Calculated properties

According to LDA, kesterite Cu2ZnGeS4 has a volume per atom of 18 Å³/atom.
At the r2SCAN level, Zr8Cu2GaPd [P422] shows an electronic density of states near the Fermi level (within about 0.4 eV) of 1.160 states/eV per atom.